Simulation summary

P41212 SiO2(001) on R3m InSe(0001) by r2SCAN+rVV10 -> separation work 0.645 J m⁻², shortest film–substrate distance 2.09 angstrom, interfacial dipole 2.40 eV
film of cubic CaO(100) on monoclinic Y2Si2O7(110) by r2SCAN+rVV10 -> separation work 1.21 J m⁻², shortest film–substrate distance 2.29 angstrom, interfacial dipole -1.39 eV
I4/m Nb5Se4(110) on I-42d AgInS2(110) by r2SCAN+rVV10 (remark: this method failed a lab check: work of separation) -> separation work 0.847 J m⁻²
film of tetragonal ZnSnAs2(110) on cubic CsBr(110) by r2SCAN+rVV10 -> separation work 0.333 J m⁻², shortest film–substrate distance 2.92 angstrom, interfacial dipole 2.02 eV
film of cubic SrO(100) on cubic Y2Ti2O7(100) by r2SCAN+rVV10 -> separation work 0.715 J m⁻², shortest film–substrate distance 2.20 angstrom, interfacial dipole -1.51 eV
film of cubic RbF(100) on rhombohedral RbPrSe2(10-14), coincidence cell 2 by r2SCAN+rVV10 -> separation work 0.399 J m⁻², shortest film–substrate distance 2.37 angstrom, interfacial dipole -2.41 eV
film of antifluorite Li2O(111) on trigonal SrMg2As2(0001) by r2SCAN+rVV10 -> separation work 0.631 J m⁻², shortest film–substrate distance 2.10 angstrom, interfacial dipole -1.69 eV
film of tetragonal SrMoO4(001) on cubic SiGe(110) by r2SCAN+rVV10 -> separation work 0.868 J m⁻², shortest film–substrate distance 1.69 angstrom, interfacial dipole -1.17 eV
film of hexagonal BeO(0001)A on rhombohedral LaAlO3(0001) by r2SCAN+rVV10 -> separation work 1.87 J m⁻², shortest film–substrate distance 1.63 angstrom, interfacial dipole 0.745 eV
film of antifluorite Na2O(111) on trigonal Pr2O3(0001), coincidence cell 3 by r2SCAN+rVV10 -> separation work 0.322 J m⁻², shortest film–substrate distance 2.34 angstrom, interfacial dipole -0.468 eV
film of tetragonal PrOI(001) on cubic SrTiO3(100) by r2SCAN+rVV10 -> separation work 0.395 J m⁻², shortest film–substrate distance 3.18 angstrom, interfacial dipole -0.818 eV
film of cubic Sr3SnO(110) on orthorhombic Nb3B4(011), coincidence cell 3 by r2SCAN+rVV10 -> separation work 1.71 J m⁻², shortest film–substrate distance 2.39 angstrom, contact potential -3.60 eV
film of fcc Pt(111) on hexagonal Ti(0001), coincidence cell 2 by r2SCAN+rVV10 -> separation work 6.44 J m⁻², shortest film–substrate distance 2.40 angstrom, contact potential 1.13 eV
film of trigonal MgBe2N2(10-11) on cubic ZnSe(100) by r2SCAN+rVV10 -> separation work 0.656 J m⁻², shortest film–substrate distance 2.13 angstrom, interfacial dipole -1.35 eV
film of orthorhombic Cu3Ge(100) on trirutile MgSb2O6(101) by r2SCAN+rVV10 (remark: this method failed a lab check: work of separation) -> separation work 1.05 J m⁻²
Fm-3m Li3Sb(111) on Pnma PbBr2(001) by r2SCAN+rVV10 -> separation work 0.647 J m⁻², shortest film–substrate distance 2.49 angstrom, interfacial dipole -0.358 eV